DFT results

crystal; symmetry; method; ⟨ħω_p⟩ [eV]
Y5AlGe2; Cmcm; r2SCAN, from the Fermi surface; 0.98
Zr3Fe8In; P-4m2; r2SCAN, from the Fermi surface; 2.37
BaIrP; P2_13; r2SCAN, from the Fermi surface; 2.41
1T-niobium ditelluride; -; r2SCAN, from the Fermi surface; 3.80
Zr2BS; P63/mmc; r2SCAN, from the Fermi surface; 4.08
Ta2ReTe2; I4/mmm; r2SCAN+rVV10, from the Fermi surface; 4.25
CaNi4As2; P42/mnm; r2SCAN+rVV10, from the Fermi surface; 3.14
TcP2; Pnnm; r2SCAN+rVV10, from the Fermi surface; 3.45